Calculated properties

[RPBE//rev-vdW-DF2] elementary step *Al(CH3)3Cl + *MoO2Cl → *Al(CH3)2Cl + *MoO2(CH3)Cl on the Mo(110) surface (remark: a pose with a barely broken bond is lower; a lower minimum lies just before the saddle; only an estimate, as no saddle converged; further bonds break past the saddle): activation barrier with respect to the separately adsorbed reactants = 1.10 eV
[optB88-vdW//rev-vdW-DF2] the reaction Ta(CH3O)2N* + H* → Ta(CH3O)N* + CH3OH* on N-terminated ε-TaN(10-11) (remark: the same calculation in rev-vdW-DF2 missed its lab check; the saddle is only one stage's, and another may be higher; DFT didn't follow the whole path): activation barrier with respect to the separately adsorbed reactants = 2.59 eV
[optB88-vdW//rev-vdW-DF2] ScCp2Cl dechlorination (ScCp2Cl* + AlI3* → ScCp2* + AlClI3*) over Al/Sc-terminated Al3Sc(111) (remark: the same calculation in rev-vdW-DF2 missed its lab check; further bonds break past the saddle): activation barrier with respect to the separately adsorbed reactants = 0.81 eV
[RPBE//rev-vdW-DF2] the reaction TiBr4* + AlH2* → AlH2Br* + TiBr3* on Al-terminated Al3Ti(110) (remark: the program warned about an electronic state): activation barrier with respect to the separately adsorbed reactants = 0.21 eV
[optB88-vdW//rev-vdW-DF2] reaction Si2H6* + Br* → SiH3SiH2* + HBr* on Si-terminated ZrSi2(021) (axes c < a < b) (remark: the same calculation in rev-vdW-DF2 missed its lab check; a pose with a barely broken bond is lower; probably too high; only an estimate, as no saddle converged): activation barrier with respect to the separately adsorbed reactants = 1.03 eV
[optB88-vdW//rev-vdW-DF2] CH2CH* + O* -> C2H2* + OH* on Rh (211) (remark: the same calculation in rev-vdW-DF2 missed its lab check): activation barrier with respect to the separately adsorbed reactants = 1.23 eV
[r2SCAN+rVV10//rev-vdW-DF2] the reaction Al(N(CH3)2)2* + TaBr5* → Al(N(CH3)2)2Br* + TaBr4* on Al-terminated Al3Ta(110) (remark: the same calculation in rev-vdW-DF2 missed its lab check; only an estimate, as no saddle converged; further bonds break past the saddle): activation barrier with respect to the separately adsorbed reactants = 0.28 eV
[r2SCAN+rVV10//rev-vdW-DF2] the reaction Al(CH3CH(CH2)CH3)2* + Ti(CH3)Cl3* → Al(CH3CH(CH2)CH3)2Cl* + Ti(CH3)Cl2* on Al-terminated γ-TiAl(110) (remark: the same calculation in rev-vdW-DF2 missed its lab check; only an estimate, as no saddle converged; the slab's lower magnetic state isn't used): activation barrier with respect to the separately adsorbed reactants = 0.55 eV
[r2SCAN+rVV10//rev-vdW-DF2] formation of Ru(CH3C(O)CHC(CH2)O)(acac)2* + OH* from Ru(acac)3* + O* over Ru(0001), acac: acetylacetonate (remark: the same calculation in rev-vdW-DF2 missed its lab check; an adsorbed state has a lower form, perhaps behind a barrier; the barrier may be too low, as DFT didn't follow the whole path): activation barrier with respect to the separately adsorbed reactants = 1.19 eV
[RPBE//rev-vdW-DF2] the reaction cyclo[C(CHCH2)CHCHCHCH]* + O* → cyclo[C(CHCH)CHCHCHCH]* + OH* on Ir(111): activation barrier with respect to the separately adsorbed reactants = 1.60 eV
[optB88-vdW//rev-vdW-DF2] reaction RuCl2(CO)3* + Si* → RuCl(CO)3* + SiCl* on Ru/Si-terminated CsCl-type RuSi(110) (remark: the same calculation in rev-vdW-DF2 missed its lab check): activation barrier with respect to the separately adsorbed reactants = 0.37 eV
[RPBE//rev-vdW-DF2] surface reaction Nb(CH3O)5* + H* → Nb(CH3O)4* + CH3OH* on the Si-terminated NbSi2(10-12) surface (remark: the barrier may be far too high, as the path may not begin at the reactant's lowest pose): activation barrier with respect to the separately adsorbed reactants = 1.34 eV
[r2SCAN+rVV10//rev-vdW-DF2] CH3N(C)CH2CNCH* + O* -> CH3N(C)CH2CNC* + OH* on Ni (111) (remark: the same calculation in rev-vdW-DF2 missed its lab check): activation barrier with respect to the separately adsorbed reactants = 1.21 eV
[rev-vdW-DF2] the reaction TiCl4* + SiCl3* → TiCl3* + SiCl4* on Si-terminated TiSi(210) (axes b < c < a) (remark: this method missed its lab check): activation barrier with respect to the separately adsorbed reactants = 2.02 eV
[RPBE//rev-vdW-DF2] elementary step MoBr4* + SiCl3* → MoBr3* + SiBrCl3* on Si-terminated Mo3Si(110): activation barrier with respect to the separately adsorbed reactants = 0.97 eV
[r2SCAN+rVV10//rev-vdW-DF2] CH3NCH2O* + O* -> CH3NCHO* + OH* on Cu (111) (remark: the same calculation in rev-vdW-DF2 missed its lab check): activation barrier with respect to the separately adsorbed reactants = 0.91 eV
[RPBE//rev-vdW-DF2] reaction Co(Me-amd)* + H* → Co* + HMe-amd* on Co(0001), HMe-amd: N,N'-dimethylacetamidine, Me-amd: N,N'-dimethylacetamidinate (remark: the saddle is only one stage's, and another may be higher; DFT didn't follow the whole path): activation barrier with respect to the separately adsorbed reactants = 1.98 eV
[optB88-vdW//rev-vdW-DF2] elementary step TaBr5* + SiCl3* → TaBr4* + SiBrCl3* on Si-terminated TaSi2(10-12) (remark: the same calculation in rev-vdW-DF2 missed its lab check; the surface itself rearranges; the barrier may be far too high, as the path may not begin at the reactant's lowest pose; only an estimate, as no saddle converged): activation barrier with respect to the separately adsorbed reactants = 0.95 eV
[rev-vdW-DF2] C2H5* + O* -> C2H4* + OH* on Pt (111) (remark: this method missed its lab check): activation barrier with respect to the separately adsorbed reactants = 1.19 eV
[RPBE//rev-vdW-DF2] elementary step Si3H8(ads) + Br(ads) → SiH3SiH2SiH2(ads) + HBr(ads) on C54-TiSi2(111) with Si termination: activation barrier with respect to the separately adsorbed reactants = 1.08 eV
[r2SCAN+rVV10//rev-vdW-DF2] Co(tmeda)Cl2* + AlI3* → Co(tmeda)Cl* + AlClI3* on the Al/Co-terminated CoAl(110) surface, tmeda: tetramethylethylenediamine (remark: the same calculation in rev-vdW-DF2 missed its lab check; the energy of spin polarization is rev-vdW-DF2's; an adsorbate has partly split; may be too high, as its change with spin is borrowed; only an estimate, as no saddle converged; the slab's lower magnetic state isn't used; further bonds break past the saddle): activation barrier with respect to the separately adsorbed reactants = 0.23 eV
[optB88-vdW//rev-vdW-DF2] *AlH(CH3)2 + *IrF6 → *AlH(CH3)2F + *IrF5 on the mixed Al/Ir-terminated IrAl(110) surface (remark: the same calculation in rev-vdW-DF2 missed its lab check; a bond is so stretched that an adsorbate may be little more than its pieces; the surface itself rearranges; the barrier may be far too high, as the path may not begin at the reactant's lowest pose; the saddle is mainly another motion than the bond's breaking; further bonds break past the saddle): activation barrier with respect to the separately adsorbed reactants = 0.84 eV
[RPBE//rev-vdW-DF2] CH3CHO* + O* -> CH3CO* + OH* on W (110): activation barrier with respect to the separately adsorbed reactants = 1.60 eV
[RPBE//rev-vdW-DF2] reaction Ni(CH2CHCH2)(Cp)* + H* → Ni(CH2CHCH2)* + CpH* on Ni-terminated δ-Ni2Si(100) (axes b < a < c): activation barrier with respect to the separately adsorbed reactants = 0.66 eV